Simulation summary

Crystal	Symmetry	System	experiment	Theory	Calculated band gap [eV]
Sr<sub>3</sub>SnS	No. 221	-	-	GAM	0.00
MgAg<sub>2</sub>SiTe<sub>4</sub>	No. 121	-1% uniaxial strain along [110]	-	hybrid DFT (HSE06)	1.41
ZnO	P3m1	+2.4% uniaxial strain along [11-20], other dimensions held	unstrained ZnO (P63mc): band gap 3.2 eV (bulk)	hybrid DFT (HSE06)	2.34
CH<sub>3</sub>Cl<sub>3</sub>Sn	No. 62	at 4 GPa	-	HSE06+D3(BJ)	4.92